First-principles data

| Compound | Theory | Remark | Result |
|---|---|---|---|
| amorphous 91.3SiO2·8.7P2O5 | r2SCAN+rVV10 | a learned potential made the glass | mass per unit volume 2.289 g/cm³; Young's modulus E 59.3 GPa; average coordination number of the cations 4.02; bond length (mean) 1.611 Å; formation energy E_f -2.82 eV per atom |
| amorphous 73.4HfO2·26.6La2O3 | r2SCAN+rVV10 | a learned potential made the glass | mass per unit volume 8.027 g/cm³; Young's modulus E 109 GPa; average coordination number of the cations 6.63; bond length (mean) 2.285 Å; formation energy E_f -3.76 eV per atom |
| amorphous Ge25As5Te30S40 | r2SCAN+rVV10 | a learned potential made the glass | mass per unit volume 4.014 g/cm³; Young's modulus E 20.2 GPa; average coordination number 2.56; bond length (mean) 2.404 Å; formation energy E_f -0.134 eV per atom |
| amorphous Si0.62Al0.3Y0.08O1.207N0.402 | r2SCAN+rVV10 | a learned potential made the glass | mass per unit volume 2.992 g/cm³; Young's modulus E 128 GPa; average coordination number of the cations 4.24; bond length (mean) 1.788 Å; formation energy E_f -2.57 eV per atom |
| amorphous 68.2SiO2·17.6Al2O3·14.1ZrO2 | r2SCAN+rVV10 | a learned potential made the glass | mass per unit volume 2.669 g/cm³; Young's modulus E 73.9 GPa; average coordination number of the cations 4.25; bond length (mean) 1.739 Å; formation energy E_f -3.07 eV per atom |
| amorphous Fe70Ta10B20 | DFT (r2SCAN) | a learned potential made the glass | mass per unit volume 8.854 g/cm³; average coordination number 12.2; bond length (mean) 2.516 Å; formation energy E_f 0.0212 eV per atom |
| amorphous 55.4MgO·23.6Al2O3·11.5Ta2O5·9.5SiO2 | a learned potential | - | density (d) 4.173 g/cm³; atom density 82.50 atoms/nm³; average coordination number of the cations 4.804 |
| amorphous Si22Sb12Te27Se39 | r2SCAN+rVV10 | a learned potential made the glass | mass per unit volume 4.272 g/cm³; Young's modulus E 14.7 GPa; average coordination number 2.58; bond length (mean) 2.489 Å; formation energy E_f -0.206 eV per atom |
| amorphous (In2O3)0.667(WO3)0.333 | r2SCAN+rVV10 | a learned potential made the glass | mass per unit volume 6.841 g/cm³; Young's modulus E 85.9 GPa; average coordination number of the cations 5.57; bond length (mean) 2.098 Å; formation energy E_f -1.92 eV per atom |
| amorphous 52.9SnO2·23.3ZnO·18MgO·5.8Al2O3 | r2SCAN+rVV10 | a learned potential made the glass | mass per unit volume 5.695 g/cm³; Young's modulus E 129 GPa; average coordination number of the cations 5.31; bond length (mean) 2.030 Å; formation energy E_f -2.05 eV per atom |
| amorphous Hf0.55Al0.45O0.71N0.71 | r2SCAN+rVV10 | a learned potential made the glass | mass per unit volume 7.458 g/cm³; Young's modulus E 168 GPa; average coordination number of the cations 5.08; bond length (mean) 2.028 Å; formation energy E_f -2.48 eV per atom |
| amorphous Si0.51Y0.25La0.18Zr0.06O1.298N0.325 | r2SCAN+rVV10 | a learned potential made the glass | mass per unit volume 4.301 g/cm³; Young's modulus E 97.4 GPa; average coordination number of the cations 5.26; bond length (mean) 2.109 Å; formation energy E_f -2.99 eV per atom |
| amorphous Co74Zr15Ta11 | DFT (r2SCAN) | a learned potential made the glass | mass per unit volume 9.698 g/cm³; average coordination number 12.5; bond length (mean) 2.665 Å; formation energy E_f -0.0126 eV per atom |
| amorphous Sb33S38Te29 | r2SCAN+rVV10 | a learned potential made the glass | mass per unit volume 4.876 g/cm³; Young's modulus E 21.7 GPa; bond length (mean) 2.643 Å; formation energy E_f -0.109 eV per atom |
| amorphous Si0.5Al0.34Y0.16O1.384N0.244 | r2SCAN+rVV10 | a learned potential made the glass | mass per unit volume 3.158 g/cm³; Young's modulus E 111 GPa; average coordination number of the cations 4.53; bond length (mean) 1.864 Å; formation energy E_f -2.87 eV per atom |
| amorphous Si28Te72 | r2SCAN+rVV10 | a learned potential made the glass | mass per unit volume 4.546 g/cm³; Young's modulus E 15.3 GPa; average coordination number 2.57; formation energy E_f 0.0227 eV per atom |